First-principles data

formula, space group, method, result
tetragonal InRu₅Ti₄, P4/mmm, r2SCAN meta-GGA, ρλ along the worst axis 37.0 ×10⁻¹⁶ Ω m²
monoclinic Zn₂Cu₂Pd₇, C2/m, r2SCAN meta-GGA, density of states at the Fermi energy 0.40 per eV per atom
monoclinic Pd₂Ca₅, C2/c, r2SCAN meta-GGA, elastic constant C11 44.9 GPa; elastic constant C12 20.1 GPa; elastic constant C13 24.9 GPa; elastic constant C22 46.7 GPa; elastic constant C23 27.0 GPa; elastic constant C33 57.2 GPa
tetragonal Sc₅SiS₄, I4/m, r2SCAN meta-GGA, wavelength of the dip in R(λ) 710 nm; reflectance at the local minimum of the reflection spectrum 20 %
orthorhombic GaRu₆Mn₅, Cmmm, r2SCAN meta-GGA, density of states at the Fermi energy 0.51 per eV per atom
monoclinic PuSrGeO₅, C2/c, r2SCAN meta-GGA, E above hull 74 meV per atom; energy of cohesion 5.73 eV per atom; density ρ 6.55 g/cm³; formation energy E_f calculated with spin–orbit coupling (SOC) -2.863 eV per atom
rhombohedral PtFeBa₂O₆, R3̄m, r2SCAN+U, O 2p PDOS per atom integrated over occupied states 5.1; mean energy of the filled oxygen 2p states measured from the Fermi level -2.75 eV
Zn2FeCr3O8, R-3m, r2SCAN+U, Zn 3d PDOS per atom integrated over occupied states 9.9; occupied Zn 3d band centre relative to the VBM -5.10 eV; Fe 3d PDOS per atom integrated over occupied states 5.6; occupied Fe 3d band centre relative to the VBM -6.18 eV; Cr 3d PDOS per atom integrated over occupied states 4.1; occupied Cr 3d band centre relative to the VBM -2.18 eV